{"formula": "c-zirconium(IV) nitride", "case": "Al-for-Zr substitution", "xc": "DFT-HSE06", "transition level (+1/-1) above Ev [eV]": 0.27, "transition level (+1/-1) below Ec [eV]": 1.30}
{"formula": "Rh2O3(II)-type ferric oxide(101) surface", "sg": "Pbcn, #60", "case": "top layer O, then Fe", "xc": "r2SCAN+U", "outward displacement of the outermost O atoms relative to the slab centre [Å]": -0.44}
{"formula": "TmTlSe2(0001) surface", "sg": "R-3m, #166", "case": "top layer a half layer of Tl, then Se", "xc": "r2SCAN+rVV10", "remark": "4f levels left out", "tensile surface stress τ averaged over in-plane directions [N/m]": 0.3}
{"formula": "Cu2SiTe3(010) surface", "sg": "Cc, #9", "case": "top layer a half layer of Cu2Te2, then CuSiTe2", "xc": "r2SCAN+rVV10", "specific surface energy [J/m2]": 0.65}
{"formula": "AuYGe(10-10) surface", "sg": "P6_3mc, #186", "case": "top layer AuGe, then 2 Y", "xc": "DFT-r2SCAN", "workfunction [eV]": 4.52}
{"formula": "CdSbP", "sg": "C2", "case": "P vacancy", "xc": "r2SCAN+rVV10 with HSE06 band edges", "donor level (+1/0) above Ev [eV]": 0.70, "donor ionization energy (+1/0) [eV]": 0.01}
{"formula": "CoAgPO4(100) surface", "sg": "P-1, #2", "case": "top layer O, then O and AgP", "xc": "r2SCAN+U", "filled surface-state level above Ev [eV]": 0.11, "tensile surface stress τ averaged over in-plane directions [N/m]": 1.6}
{"formula": "IGZO", "sg": "P2/m, #10", "case": "Zn-on-Ga antisite complexed with a Sn-for-In substitution, ordered mixed crystal", "xc": "PBE0", "donor level (+1/0) above Ev [eV]": 0.74}
{"formula": "antiperovskite InLa3O(111) surface", "sg": "Pm-3m, #221", "case": "top layer a half layer of O, then La3In", "xc": "r2SCAN+rVV10", "tensile surface stress τ averaged over in-plane directions [N/m]": 0.6}
{"formula": "SrTi0.75Ru0.25O3", "sg": "Pm-3m, #221", "case": "randomly substituted solid solution", "xc": "DFT-HSE06", "computed band gap Eg [eV]": 1.09}
{"formula": "orthorhombic barium disilicate", "case": "F-for-O substitution, position 8d, fractional coordinates 0.09, 0.04, 0.76, growth limit with the lowest E_form for this defect", "xc": "r2SCAN with HSE06 band edges", "formation energy at the VBM for charge state +1 [eV]": -3.38, "formation energy at the VBM for charge state 0 [eV]": 2.25, "formation energy at the VBM for charge state -1 [eV]": 6.71}
{"formula": "Sn2Zn2As3P", "sg": "C2, #5", "case": "Sn-on-Zn antisite", "xc": "DFT-HSE06", "double donor level (+2/+1) above Ev [eV]": 0.95, "double donor level (+2/+1) below Ec [eV]": 0.02, "donor level (+1/0) above Ev [eV]": 0.97, "donor ionization energy (+1/0) [eV]": 0.00}
{"formula": "α-magnesium silver antimonide", "case": "H interstitial, at the chemical potential limit most favorable to the defect", "xc": "r2SCAN with HSE06 band edges", "remark": "further charges may be stable", "formation energy at the VBM for charge state +1 [eV]": 1.60, "formation energy at the VBM for charge state -1 [eV]": 2.15}
{"formula": "BaSr3Ti4O12", "sg": "I4mm", "case": "neutral Ba vacancy, Ba-rich", "xc": "DFT-r2SCAN", "formation energy before relaxation [eV]": 9.99, "total moment difference (final − initial) [μ_B]": 0.0}
{"formula": "monoclinic zirconia", "case": "Sr-for-Zr substitution", "xc": "DFT-HSE06", "remark": "the host may rearrange around Sr_Zr(+2)", "net spin moment at charge +2 [μ_B]": 2}
{"formula": "germanium monosulfide", "sg": "P2_1/m, #11", "case": "P-for-S substitution, at the chemical potential limit most favorable to the defect", "xc": "r2SCAN+rVV10 with HSE06 band edges", "remark": "The perfect crystal gains by a distortion that a defect or a carrier set off in another calculation, so it is probably unstable at 0 K, and these numbers are for the undistorted form", "defect formation energy with EF halfway between the VBM and CBM [eV]": 0.37}
{"formula": "Cu2SmGe2(001) surface", "sg": "I4/mmm, #139", "case": "top layer Sm, then Ge and, on the other side, top layer Ge, then 2 Cu", "xc": "DFT-r2SCAN", "surface energy γ̄ (mean of top and bottom surfaces) [J/m2]": 1.57, "average of the principal surface stresses (mean of both faces, tension positive) [N/m]": -0.3}
{"formula": "VGaMgO4(001) surface", "sg": "Imma, #74", "case": "top layer Ga, then V2O4, from the bulk band edges", "xc": "r2SCAN+U", "E_vac − E_CBM [eV]": 3.37}
{"formula": "β-gallium oxide", "sg": "C2/m, #12", "case": "H interstitial complexed with a Fe-for-Ga substitution", "xc": "DFT-r2SCAN", "double donor level (+2/+1) above Ev [eV]": 0.16, "donor level (+1/0) above Ev [eV]": 2.57}
{"formula": "Gd2Au2Sn", "sg": "P4/mbm", "case": "(100) surface, ending in half a plane of Sn over Au", "xc": "DFT-r2SCAN", "workfunction [eV]": 4.18}
{"formula": "NiSrSi3(101) surface", "sg": "I4mm, #107", "case": "top layer a half layer of Sr, then Si and Si", "xc": "DFT-r2SCAN", "workfunction [eV]": 2.50}
{"formula": "Zn4Cu2Sr9O14(100) surface", "sg": "C2/m, #12", "case": "top layer O, then SrO2", "xc": "DFT-r2SCAN", "outward displacement of the outermost O atoms relative to the slab centre [Å]": 0.02}
{"formula": "Al3LaCaO7(100) surface", "sg": "P2_1, #4", "case": "top layer a half layer of La, then Ca, from the bulk band edges", "xc": "DFT-r2SCAN", "E_vac − E_CBM [eV]": -1.49}
{"formula": "Ba2Ir3O9", "sg": "I23", "xc": "DFT-r2SCAN", "mean atomic volume [Å^3/atom]": 15.1}
{"formula": "Sn3Pd(100) surface", "sg": "Cmce, #64", "case": "top layer 2 Sn, then Pd", "xc": "DFT-r2SCAN", "specific surface energy [J/m2]": 0.39}
{"formula": "gallium antimonide", "case": "Sb-site vacancy complexed with a Te-for-Sb substitution", "xc": "DFT-HSE06", "remark": "Te_Sb–v_Sb can rearrange into a lower defect; v_Sb(-1) can rearrange into a lower defect; v_Sb can rearrange into a lower defect", "binding energy of the complex ((Te_Sb-V_Sb)′′ from Te_Sb^• + V_Sb′ + 2 e⁻, positive = bound) [eV]": 0.75}
{"formula": "BaZnBO3F", "sg": "P-6, #174", "case": "Fe-for-Zn substitution, at the chemical potential limit most favorable to the defect", "xc": "r2SCAN with HSE06 band edges", "defect formation energy with EF halfway between the VBM and CBM [eV]": 0.28}
{"formula": "PtSbSe(111) surface", "sg": "P2_13, #198", "case": "top layer Sb, then 4 Pt and, on the other side, top layer 3 Se, then 3 Sb", "xc": "DFT-r2SCAN", "surface energy γ̄ (mean of top and bottom surfaces) [J/m2]": 0.80, "average of the principal surface stresses (mean of both faces, tension positive) [N/m]": 1.4}
{"formula": "β-antimony tetroxide", "case": "F-for-O substitution, 8f site at (0.19, 0.45, 0.68), most favorable growth conditions for the defect", "xc": "r2SCAN with HSE06 band edges", "formation energy at the VBM for charge state +1 [eV]": -1.63, "formation energy at the VBM for charge state -1 [eV]": 4.21}
{"formula": "TiTlLi3S4", "sg": "P-43m, #215", "case": "Nb-for-Ti substitution, at the chemical potential limit most favorable to the defect", "xc": "r2SCAN+rVV10 with HSE06 band edges", "defect formation energy with EF halfway between the VBM and CBM [eV]": 0.60}
{"formula": "SnPd3Mg2(11-20) surface", "sg": "P-3m1, #164", "case": "top layer SnPd3Mg2, then SnPd3Mg2", "xc": "DFT-r2SCAN", "outward displacement of the outermost Mg atoms relative to the slab centre [Å]": 0.05, "outward displacement of the outermost Pd atoms relative to the slab centre [Å]": -0.17, "outward displacement of the outermost Sn atoms relative to the slab centre [Å]": 0.14}
{"formula": "Ga3Cu3Te4Se2", "sg": "C2, #5", "case": "N-for-Te substitution, on the 4c site with fractional coordinates (0.08, 0.25, 0.56)", "xc": "DD-RSH-CAM", "acceptor ionization energy (0/-1) [eV]": 0.03, "acceptor level (0/-1) below Ec [eV]": 1.64}